Computed values

Crystal  Case  Functional  Remark  Segregation energy ΔE_seg from the energetically preferred site in bulk NiSi (negative = attractive) [eV]
interstitial O at the 104° (2 -3 5)/(-1 0 -1) asymmetric grain boundary in MnP-type NiSi  MLFF-screened site, rank 111 out of 156 counting from the most stable, areal solute concentration 0.79 atoms/nm²  RPBE  not checked against measurements; may depend on the cell's size  -0.19